Within PBEsol, Ge₂ScBiSeTe₄ (Cm, monoclinic) (remark: doubtful: the cell and its end members may not have kept one structure) is found to have a mixing energy relative to Ge₂Bi₂SeTe₄ and Ge₂Sc₂SeTe₄ in the Cm structure of 13.55 meV per atom.